A15 V3Ge, W atom occupying a vanadium lattice site (W_V), substitution level 1/24; DFT (r2SCAN); density of electronic states g(E) within roughly 0.4 eV on either side of the Fermi level 1.145 states/eV per atom
V4C3 in Cmmm, neutral V vacancy (5-fold site), 28-atom cell; optB88-vdW; density of electronic states g(E) within roughly 0.4 eV on either side of the Fermi level 0.572 states/eV per atom
CaCu2Ge in P6_3/mmc, neutral interstitial B atom (B_i), 32-atom simulation cell; SCAN; density of electronic states g(E) within roughly 0.4 eV on either side of the Fermi level 0.325 states/eV per atom
HfTi2Si2 in P4/mbm, neutral interstitial C atom (C_i), 30-atom simulation cell; HISS; density of electronic states g(E) within roughly 0.4 eV on either side of the Fermi level 0.428 states/eV per atom
Zr2InC in R-3m, neutral antisite Zr on the In sublattice (Zr_In), 52-atom simulation cell; r2SCAN+SOC; density of electronic states g(E) within roughly 0.4 eV on either side of the Fermi level 0.406 states/eV per atom
TiIrSi in Pnma, Au substituting for Ir, 1 in 8; r2SCAN+SOC; density of electronic states g(E) within roughly 0.4 eV on either side of the Fermi level 0.601 states/eV per atom
B11 TiAu in P4/nmm, Ag substituting for Ti, 1 in 16; hybrid DFT (HSE06); density of electronic states g(E) within roughly 0.4 eV on either side of the Fermi level 0.454 states/eV per atom
Ta2WVS8 in Pmm2, neutral interstitial F atom (F_i), 24-atom simulation cell; rVV10; density of electronic states g(E) within roughly 0.4 eV on either side of the Fermi level 0.489 states/eV per atom; net spin magnetization integrated over the cell 0.000 Bohr magnetons; largest local spin magnetic moment μ_spin 0.000 Bohr magnetons
Sc3AgIn2 in P-3m1, Au substituting for Ag, 1 in 6; DFT (PBEsol); density of electronic states g(E) within roughly 0.4 eV on either side of the Fermi level 0.833 states/eV per atom
Hf11CdSi8 in I4/m; HISS; density of electronic states g(E) within roughly 0.4 eV on either side of the Fermi level 0.367 states/eV per atom
Ti5O9 in P-1; DFT (r2SCAN); density of electronic states g(E) within roughly 0.4 eV on either side of the Fermi level 0.425 states/eV per atom; spin polarization P close to the Fermi level 59.74 %; largest local spin magnetic moment μ_spin 0.459 Bohr magnetons
Sc2Pd3Al in P-3m1, neutral Pd-site vacancy (V_Pd) (next to 1 Al, 6 Pd and 7 Sc), 48-atom simulation cell; HSEsol; density of electronic states g(E) within roughly 0.4 eV on either side of the Fermi level 0.445 states/eV per atom